First-principles data

Formula & System & Theory & Remark & Result \\
\hline
the gas-phase reaction InEt3 → InHEt2 + C2H4 & - & r2SCAN-D4//PBE0-D3(BJ) & not checked against measurements & ΔH(298 K) of reaction 102.1 kJ/mol \\
alpha-quartz silicon(IV) oxide & interstitial Ag atom (Agᵢ), net spin 0 μB at charge +1 and 1 μB at charge 0 & HSE & one charge is never the lowest (negative U) & trap level E_t − E_v (0/+) 6.18 eV; trap depth E_c − E_t (0/+) 1.64 eV \\
TaN(101̄1) surface reaction CH₃CH₂CH₃* → CH₃CH₂CH₂* + H* (ε phase, N-terminated slab) & - & harmonic transition-state theory on optB88-vdW//rev-vdW-DF2 & the same calculation in rev-vdW-DF2 missed its lab check on barriers & log10(k_f/s⁻¹) at 200 °C 9.0; log10(k_f/s⁻¹) at 300 °C 9.7; log10(k_f/s⁻¹) at 400 °C 10.1; 300 °C reverse rate constant per site at unit coverages, log10(k/s⁻¹) 2.0; log10 γ at 300 °C, γ = reaction probability per gas-surface collision -0.3 \\
reaction HfHF₃(g) + e⁻ → HfHF₂⁺(g) + F(g) + 2e⁻ & - & B2GP-PLYP-D3(BJ)//ωB97X-D3(BJ) & not checked against measurements & thermochemical reaction threshold ΔE(0 K) 14.82 eV \\
gaseous WF6(NMe3)⁺ & doublet, in loosely held pieces, cation of: hexafluoro(trimethylamine)tungsten & ωB97X-D3(BJ) & - & ZPE correction 3.680 eV \\
isolated Rh⁰–Pt⁰ atom pair & lowest electronic state found, relative to the separate atoms & scalar-relativistic ωB97M-V & not checked against measurements & interaction energy ΔE_int at 0.9 Å 420.1 eV; interaction energy ΔE_int at 1 Å 253.6 eV \\
isolated Be⁰–Si⁰ atom pair & lowest electronic state found, spin-unrestricted & scalar-relativistic ωB97M-V & unlike r2SCAN's & 2M_S at R = 0.5 Å 0.00; 2M_S at R = 1.2 Å 0.00 \\
gas-phase reaction SiH2I2 → SiI2 + H2 & - & transition-state theory on r2SCAN-D4//PBE0-D3(BJ) with Lindemann falloff & the same calculation in ωB97M-V missed its lab check on main-group rates & log10 of the first-order rate constant in s⁻¹ at 300 °C under 100 Pa of N₂ -9.4 \\